{"compound": "Ti2ZrSr3O9", "space_group": "Cmmm", "method": "rigid-ion Morse (force field)", "remark": "without LO-TO splitting", "top optical phonon [cm-1]": 998}
{"compound": "argutite (germanium oxide)", "system": "-2.4% uniaxial strain along [001]", "method": "DFT (PBEsol)", "remark": "without LO-TO splitting", "top optical phonon [cm-1]": 823, "measured": "unstrained GeO2 (rutile, P42/mnm): highest zone-centre phonon 870 cm⁻¹ (B2g Raman)"}
{"compound": "TeO3", "space_group": "R-3c", "system": "at 15 GPa", "method": "PET-MAD-S 1.6 (machine-learned potential)", "remark": "without LO-TO splitting", "top optical phonon [cm-1]": 893}
{"compound": "strontium digallide (SrGa2)", "space_group": "P6/mmm", "system": "+1.6% uniaxial strain along [1-100], other dimensions held", "method": "DFT (PBEsol)", "remark": "without LO-TO splitting", "top optical phonon [cm-1]": 221}
{"compound": "ordered Mg0.5Hg0.5Se0.5Te0.5", "space_group": "R3m", "system": "-4.5% uniaxial strain along [1-100], other dimensions held", "method": "DFT (PBEsol)", "remark": "without LO-TO splitting", "top optical phonon [cm-1]": 275}
{"compound": "RuSi2", "space_group": "Fm-3m", "method": "DFT (LDA)", "remark": "without LO-TO splitting", "top optical phonon [cm-1]": 267}
{"compound": "ThCs2F6", "space_group": "P-62m", "method": "DFT (PBEsol)", "remark": "without LO-TO splitting", "top optical phonon [cm-1]": 438}
{"compound": "PI3", "space_group": "P63", "method": "rev-vdW-DF2", "remark": "without LO-TO splitting", "top optical phonon [cm-1]": 282}
{"compound": "TiPb2SiO6", "space_group": "P4/mmm", "method": "SevenNet-l3i5 (machine-learned potential)", "remark": "without LO-TO splitting", "top optical phonon [cm-1]": 715}
{"compound": "Ru3TaTi2Ge3", "space_group": "Amm2", "method": "PET-OMat-S (machine-learned potential)", "remark": "without LO-TO splitting", "top optical phonon [cm-1]": 308}
{"compound": "boron nitride (BN)", "system": "atomically thin sheet, +0.75% biaxial strain in its plane", "method": "MACE-MPA-0 (machine-learned potential)", "remark": "without LO-TO splitting", "top optical phonon [cm-1]": 730}
{"compound": "HgPbS2", "space_group": "R-3m", "system": "at 8 GPa", "method": "DFT (LDA)", "remark": "without LO-TO splitting", "top optical phonon [cm-1]": 272}